Computed values

formula  symmetry  method  net magnetic moment μ [μB per atom]
BiMgO(BO₃)  Pnma, no. 62  HSE06  0.0
SrCeCu2O4  P2/m  r2SCAN+U  0.0
alpha-ZrCr₂  -  PBEsol  0.0
Zn2SiO4-III  Pnma  r2SCAN+rVV10  0.0
BiCd2AlCl4  I41/amd  r2SCAN  0.0
Ba3BiN  P63/mmc  r2SCAN  0.0
Li₄Cu₃Ge₂C₆  P-3m1, no. 164  r2SCAN  0.0
Ag₄AsSe₄Cl  P2₁, no. 4  r2SCAN  0.0
chromium cobalt boride (CrCoB₈)  P2/m, no. 10  r2SCAN  0.0
ordered Mg₀.₅Cd₀.₅Se₂  P2₁/c, no. 14  r2SCAN+rVV10  0.0
scandium iron silicide (ScFeSi₃)  I4mm, no. 107  r2SCAN  0.0
LiAl₂Ti₂NbO₁₀  Amm2, no. 38  r2SCAN  0.0